Computed values

In2 S2 Se3 Zn2 [P-3m1] by rev-vdW-DF2 => incompressibility 38 GPa
Cl6 Fr2 Ga1 K1 [Fm-3m] by PET-MAD-S 1.6 (machine-learned potential) => incompressibility 23 GPa